Calculated properties

* Cs<sub>3</sub>As (Fm-3m): LDA (remark: doubtful: it includes the strain energy of another functional's geometry) ΔE<sub>f</sub> -0.36 eV/atom
* Pb6CdTe7 (I4/mmm): r²SCAN ΔE<sub>f</sub> -0.49 eV/atom
* LaGa<sub>2</sub>AlSb<sub>4</sub> (C2/m): HSE06 ΔE<sub>f</sub> -0.23 eV/atom
* Cs<sub>2</sub>FBr (R-3m): LDA (remark: doubtful: it includes the strain energy of another functional's geometry) ΔE<sub>f</sub> -2.38 eV/atom
* SrGe<sub>4</sub>O<sub>9</sub> (C2): LDA (remark: doubtful: it includes the strain energy of another functional's geometry) ΔE<sub>f</sub> -2.20 eV/atom
* TiMo (Cmm2): PET-OMAD-S (machine-learned potential) ΔE<sub>f</sub> -0.05 eV/atom
* Zr<sub>2</sub>NbMo<sub>3</sub> (R-3m): r²SCAN ΔE<sub>f</sub> -0.12 eV/atom
* LaSbO4 (Cmmm): HSE06 (remark: doubtful: it includes the strain energy of another functional's geometry) ΔE<sub>f</sub> -2.28 eV/atom
* LiYPtSn (F-43m): GGA-PBEsol ΔE<sub>f</sub> -0.96 eV/atom
* TiAg5 (P4/mmm): HSE06 (remark: doubtful: a missing or small moment may come from starting with too little spin, or none) ΔE<sub>f</sub> 0.08 eV/atom
* MgSn<sub>2</sub>S<sub>2</sub>Se (Immm): r²SCAN ΔE<sub>f</sub> -0.74 eV/atom
* YPd<sub>6</sub>Sb (P4/mmm): r²SCAN ΔE<sub>f</sub> -0.62 eV/atom
* TiTaAlN (P-6m2): PET-MAD-S 1.6 (machine-learned potential) ΔE<sub>f</sub> -1.04 eV/atom
* B<sub>4</sub>PAsSb<sub>2</sub> (R3m): optB88-vdW (remark: doubtful: it includes the strain energy of another functional's geometry) ΔE<sub>f</sub> 0.19 eV/atom
* Cu<sub>6</sub>AlGe (P-6m2): GGA-PBEsol ΔE<sub>f</sub> -0.10 eV/atom
* Ag3SbO4 (P-43n): r²SCAN ΔE<sub>f</sub> -0.64 eV/atom
* NbAgCo<sub>4</sub> (F-43m): HSE06 (remark: doubtful) ΔE<sub>f</sub> 0.00 eV/atom
* InGa<sub>3</sub>P<sub>3</sub>As (R3m): LDA ΔE<sub>f</sub> -0.30 eV/atom
* FeGeN<sub>2</sub> (P6<sub>3</sub>/mmc): GGA-PBEsol ΔE<sub>f</sub> 0.16 eV/atom
* MgGeTe<sub>2</sub> (P6<sub>3</sub>mc): r2SCAN+rVV10 ΔE<sub>f</sub> -0.38 eV/atom
* BaAgI<sub>2</sub>Br (C2): WC (remark: doubtful: it relaxed to a cell whose proportions differ from the given one's by over 8%) ΔE<sub>f</sub> -1.38 eV/atom
* Nb<sub>2</sub>NiSi<sub>2</sub> (Immm): MS-PBEl ΔE<sub>f</sub> -0.70 eV/atom
* Pb<sub>5</sub>SnTe<sub>6</sub> (P-3m1): r²SCAN ΔE<sub>f</sub> -0.47 eV/atom
* Hf<sub>2</sub>Zn<sub>2</sub>Sn (Cmmm): LDA (remark: doubtful: it includes the strain energy of another functional's geometry) ΔE<sub>f</sub> -0.31 eV/atom
* V<sub>3</sub>W<sub>5</sub> (Im-3m): GGA-PBEsol ΔE<sub>f</sub> -0.09 eV/atom
* Ag2CuIn (I4/mmm): PET-OMat-S (machine-learned potential) ΔE<sub>f</sub> 0.02 eV/atom
* PtClBr3 (Cc): r2SCAN+D3(BJ) ΔE<sub>f</sub> -0.56 eV/atom
* GaBNAs (P-6m2): OFR2 (remark: doubtful: it includes the strain energy of another functional's geometry) ΔE<sub>f</sub> 0.08 eV/atom
* Cu<sub>2</sub>AuAsSe<sub>4</sub> (I-42m): HSE06 ΔE<sub>f</sub> -0.15 eV/atom
* ScNi<sub>2</sub>Al (P4/mmm): optB86b-vdW (remark: doubtful: it includes the strain energy of another functional's geometry) ΔE<sub>f</sub> -0.57 eV/atom
* CdSn<sub>3</sub>Te<sub>4</sub> (P4/mmm): TM (remark: doubtful: it includes the strain energy of another functional's geometry) ΔE<sub>f</sub> -0.29 eV/atom
* HfTiSi (P-62m): r²SCAN ΔE<sub>f</sub> -0.80 eV/atom